Computed values

formula	symmetry	system	method	remark	result
a-InGaZnO4	-	O atom (bonded to 1 In and 2 Ga; 2.97 Å from the defect) at an O vacancy (charge +2; the missing O was bonded to 1 In, 1 Ga and 1 Zn; nearest metals Ga at 2.1 Å, Zn at 2.1 Å, In at 2.5 Å, Ga at 3.0 Å and Zn at 3.4 Å)	LAK on r2SCAN geometries	such values missed their lab check; a learned potential made the glass	nuclear quadrupole coupling constant C_Q of ¹⁷O 5.08 MHz
amorphous SiO2 with a surface fluorine density of 4.1 nm⁻²	-	C atom (bonded to H and 2 C; one of 3 alike) of intact adsorbed pyridine, areal coverage of 0.69 per square nanometer	r2SCAN on r2SCAN+rVV10 geometries	one small patch, and a learned potential made the glass; the surface is metastable, as it has a lower form	ground-state Bader charge of C 0.03 e; Bader charge on C in the core-hole state, including the charge of the hole -1.24 e; adsorbate's uptake of Bader electrons in response to core ionisation (overstates the charge transfer) 0.09; CLS_max − CLS_min for C 1s over like atoms (initial state) 0.35 eV
monoclinic HfO2	P21/c	F on O's site, charge 0, spin 1/2, on the O site with 3 Hf at a mean 2.08 Å, about C1 symmetry, nucleus: Hf with 7 O at 2.06 to 2.28 Å, 3.27 Å from the atom with the most spin	HSE06 hybrid DFT	hardly checked against measurements for such a metal; the orbital term is left out, and may be large; the isotropic part lacks core polarization	smallest-magnitude principal value of the ¹⁷⁷Hf hyperfine tensor -1.89 MHz; ¹⁷⁷Hf principal hyperfine coupling constant (middle by magnitude) -7.80 MHz; largest-magnitude principal value of the ¹⁷⁷Hf hyperfine tensor -9.97 MHz